Formula & Space group & System & Method & Remark & Result \\
\hline
the gas-phase reaction Zr(OMe)4(NH2Me) → Zr(OMe)4 + MeNH2 & - & - & PBE0-D3(BJ) & - & Zr-N internuclear distance to the outgoing ligand in the undissociated reactant 2.450 Å; total Wiberg-Mayer bond order to the leaving ligand 0.27; k_rel (relaxed force constant) of the bond undergoing dissociation 74 N/m; atoms-in-molecules (AIM) charge on the leaving ligand in the reactant 0.07 e; electronic dissociation energy to frozen fragments 100 kJ mol⁻¹ \\
Si & Fd-3m & recoiling Si atom, bonded to 4 Si, 144-atom cell at 0 K, kicked along [0.84 -0.49 -1], 15° from pointing at a bonded neighbour, on a line that passes 0.6 Å from the Si atom 2.3 Å ahead, one trajectory after a recoil of 14.3 eV & r2SCAN molecular dynamics & - & distance of the primary knock-on atom (PKA) from its initial position at 36.8 fs 1.29 Å; distance of the primary knock-on atom (PKA) from its initial position at 56.94 fs 1.47 Å; distance of the primary knock-on atom (PKA) from its initial position at 84.88 fs 1.56 Å \\
H/4H-SiC(0001) (1 ML, Si on-top sites) & - & band of the bend of SiH bonded to three C (6 modes per cell) at the reacting site after the step Si-H* + SiMe3(NMe2) → Si-SiMe3* + HNMe2, cell area 1.0 nm² & rev-vdW-DF2 & the product may have lower forms; less sure, as it couples to atoms that were held & ω_harm (intensity-weighted mean) 762 cm⁻¹ \\
amorphous InGaZnO4 cooled from the melt at 270 K/ps & - & In atom (neighbours O at 2.06, 2.10, 2.15, 2.19 and 2.21 Å; nearest metal Ga at 2.99 Å; 2.48 Å from the defect) at an O vacancy (charge +1; the missing O was bonded to 1 In, 1 Ga and 1 Zn; nearest metals Zn at 1.7 Å, Ga at 2.1 Å, In at 2.5 Å, Ga at 3.2 Å and Ga at 3.5 Å) & LAK on r2SCAN geometries & not checked against measurements; a learned potential made the glass; the isotropic part lacks core polarization; this form is never the stable one in HSE06 & ¹¹⁵In isotropic hyperfine coupling constant 26.0 MHz; principal ¹¹⁵In hyperfine coupling constant of least magnitude 14.0 MHz; ¹¹⁵In hyperfine coupling tensor principal component (intermediate in magnitude) 15.0 MHz; principal value of A(¹¹⁵In) with the largest magnitude 48.0 MHz \\
bare tungsten(110) & - & reaction MoOCl4 → MoOCl3* + Cl*, 1.13 nm² supercell & r2SCAN+rVV10 & not checked against measurements & reaction energy to the adsorbed products relative to the separated reactants (annealed surface) -7.30 eV \\
V_O + F near the interface of a-SiO2 on a-InGaZnO4 (model 2) & - & depth in a-SiO2 = 5.7 Å, relative to interface 1 & hybrid DFT (HSE06) & one site in one model & net magnetic moment (spin only) in charge state +1 0.00 μ_B; d_min of the F atom (bond to Si, q = +1) 1.737 Å; atomic charge of F in the intrinsic atomic orbital basis, charge state +1 -0.45 e \\
TiAl3 & I4/mmm & Ag migration by the vacancy mechanism, on Al's site, paired with a vacancy of Al, rich limits set by the pure elements or spontaneous vacancies, ignoring other compounds & optB86b-vdW on r2SCAN geometries & the same calculation in r2SCAN missed its lab check; diffusion in real samples may be far faster & Ea for diffusion, equilibrium cv, Ti-rich 2.68 eV; Ea for diffusion, equilibrium cv, Al-rich 3.21 eV \\
gas-phase oxidative addition RhCp(CO) + CH3OH → RhH(CH3O)Cp(CO) & - & - & PBE0-D3(BJ)//ωB97X-D3(BJ) & the same calculation in ωB97M-V missed its lab check on transition metals' reaction enthalpies & molar reaction enthalpy ΔrH at T = 298 K -47.7 kJ mol⁻¹ \\
substitutional S impurity at a lattice site 4.6 Å beneath the (110) surface of Nb & - & - & r2SCAN+rVV10 on rescaled rev-vdW-DF2 geometries & the same calculation in rev-vdW-DF2 missed its lab check on pure metals & substitution energy ΔE_sub (S reservoir: H2S gas minus H2, Nb reservoir: solid Nb) -0.63 eV \\
aqueous oxidation of the Si-Ge bond of SiH-Ge at a corner of a ten-atom cage cut from silicon and capped with H, as on a (111) face, with Si elsewhere (a cluster model of SiGe) by HO2⁻ & - & 3 additional explicit water molecules, 1 M etchant, stepwise oxidation & ωB97M-V/SMD//B3LYP-D4 & this method missed its lab check & ΔE_elec of the reactant complex vs. separated reactants -27.6 kJ mol⁻¹; Eel(TS1, Si-O formation) − Eel(separated reactants) -23.7 kJ mol⁻¹; electronic energy of the intermediate (IM, adduct) relative to the separated-reactant asymptote -52.8 kJ mol⁻¹; electronic energy of the second transition state relative to the separated reactants (Ge-O forms, Si-Ge breaks and O-O breaks) 6.0 kJ/mol; ΔEel(separated reactants → product complex) -445.1 kJ mol⁻¹ \\
gas-phase reaction Ti(OEt)4 + HF → TiF(OEt)3 + EtOH & - & - & r2SCAN-D4//PBE0-D3(BJ) & not checked against measurements; the reactants first form a complex; the barrier from the reactants' complex may be much higher & apparent enthalpy barrier of the single step at 298 K, relative to infinitely separated reactants -42.7 kJ mol⁻¹ \\
sphalerite-structure AlN:In (4.17 at.% of cations) & - & zero stress, one Al46In2N48 special quasirandom structure (SQS) & HSE06 on r2SCAN+rVV10 geometries & this method missed its lab check & theoretical band gap (counting any defect levels) 4.5 eV \\